Computed values

As15Te2S16Br15 (P1) | HSE06+D3 | volume: 24.9 Å³/atom